DFT results

Calculations on a cluster of 2 antimony atoms on hydroxylated monoclinic HfO2(-111) with 2.3 terminal OH per nm² and 2.3 bridging OH per nm² (lowest-energy flat-lying configuration) with r2SCAN+rVV10 yield a shortest Sb-Sb bond length in the cluster of 2.65 Å, a shortest distance to a surface O atom of 2.24 Å, a Bader net charge on the supported cluster (positive = electron-deficient) of 0.14 e, a net Hirshfeld spin moment of the cluster of 0.0 μB and a metal–support adhesion energy of the whole cluster, with the free cluster held in its adsorbed shape (positive if bound) of 1.32 eV.
With r2SCAN+rVV10, we obtain for Sb_6 cluster on clean Si-Co-Si-trilayer-terminated CoSi2(111) (most stable isomer not lying flat on the surface) a shortest Sb-Sb bond length in the cluster of 2.81 Å, a shortest distance to a surface Si atom of 2.46 Å, a Bader net charge on the supported cluster (positive = electron-deficient) of 0.38 e, a net Hirshfeld spin moment of the cluster of 0.0 μB and a metal–support adhesion energy of the whole cluster, with the free cluster held in its adsorbed shape (positive if bound) of 11.81 eV.
With r2SCAN+rVV10, we obtain for a 4-atom Sb cluster on monolayer 1T-HfS2 (lowest heaped or upright form) a shortest Sb-Sb bond length in the cluster of 2.82 Å, a shortest distance to a surface S atom of 3.79 Å, a Bader net charge on the supported cluster (positive = electron-deficient) of 0.11 e, a net Hirshfeld spin moment of the cluster of 0.0 μB and a metal–support adhesion energy of the whole cluster, with the free cluster held in its adsorbed shape (positive if bound) of 0.51 eV.
With r2SCAN+rVV10, we obtain for Sb_5 on O-terminated TiN(111), O filling every site of the next N layer (most stable isomer not lying flat on the surface) (remark: an idealized termination) a shortest Sb-Sb bond length in the cluster of 2.81 Å, a shortest distance to a surface O atom of 2.22 Å, a Bader net charge on the supported cluster (positive = electron-deficient) of 0.86 e, a net Hirshfeld spin moment of the cluster of 0.0 μB and a metal–support adhesion energy of the whole cluster, with the free cluster held in its adsorbed shape (positive if bound) of 1.90 eV.